GGA-PBE run on TiB (titanium monoboride) (Pnma), +2% biaxial strain in the (001) plane finished: DOS within ~0.2 eV of E_F = 0.513 states/eV per atom